First-principles data

Ge on Al's site next to Zn on Al's site in wurtzite AlN [P63mc] (charge +1, spin 1/2, about C1 symmetry, nucleus: Al with 4 N at 1.87 to 1.90 Å, 1.9 Å from the atom with the most spin, the higher in isotropic coupling's size of 2 such) was studied in HSE06 (remark: the isotropic part lacks core polarization), where its isotropic component of the aluminum-27 hyperfine interaction equals -24.1 MHz and its axial part b of the aluminum-27 hyperfine interaction (A∥ = A_iso + 2b) equals 0.99 MHz.
Within PBEsol on HSE06 geometries, the Ga-H pair (Ga_Al–H_i) in alpha-alumina [R-3c] (charge 0, spin 1/2, about C3 symmetry, nucleus: Al with 6 O at 1.85 to 1.98 Å, 3.67 Å from the atom with the most spin, mean of 3 alike, the higher in isotropic coupling's size of 2 such) (remark: this charge is never the stable one; the isotropic part lacks core polarization) is found to have an isotropic component of the aluminum-27 hyperfine interaction of 7.38 MHz and an axial part b of the aluminum-27 hyperfine interaction (A∥ = A_iso + 2b) of 0.71 MHz.